Simulation summary

1. rhombohedral ordered InP0.5As0.5 (11-20) surface (R3m), 8.5 Å film: PBEsol+D3 (remark: doubtful: it includes the strain energy of another functional's geometry) surface energy 0.74 J/m²
2. wolframite-type ScTaO4 (P2/c), (001) surface, 10.3 Å film: MACE-MPA-0 (machine-learned potential) surface energy 1.24 J/m²
3. trigonal Pb2CdS2Se (10-10) surface (P-3m1), 10.7 Å film: SevenNet-0 (machine-learned potential) surface energy 0.28 J/m²
4. rhombohedral ordered CdS0.5Se0.5 (11-20) surface (R3m), 4.3 Å film: GGA-PBE surface energy 0.23 J/m²
5. rhombohedral aluminum gallium oxide AlGaO3 (11-20) surface (R3c), 9.8 Å film: WC (remark: doubtful: it includes the strain energy of another functional's geometry) surface energy 1.90 J/m²
6. chalcostibite CuSbS2 (100) surface, 15.0 Å film: r²SCAN surface energy 0.48 J/m²
7. orthorhombic InBAlAs3 (100) surface (Imm2), 7.6 Å film: DFT-LDA (remark: doubtful: it includes the strain energy of another functional's geometry) surface energy 0.71 J/m²
8. layered hexagonal AlN (10-10) surface, 11.4 Å film: PET-OMat-S+D3(BJ) (machine-learned potential) surface energy 2.34 J/m²